bixbyite In₂O₃ (space group Ia3̄), Co-for-In substitution, S₆-symmetric In site, q = +1, 1 unpaired electron(s), no free-carrier scattering, 1×10²⁰ cm⁻³
functional: HSE06 (partly with r2SCAN force constants) + T-matrix and Boltzmann transport
remark: the same calculation in r2SCAN missed its lab check on dopants that give free carriers; the defect's scattering is probably a little low; leaves out scattering by the defect's spin or reorientation; the change in the bonds probably reaches beyond the atoms calculated
κ_ph at T = 200 K: 19.9 W/m·K
κ_ph at T = 400 K: 8.84 W/m·K
κ_ph at T = 600 K: 6.00 W/m·K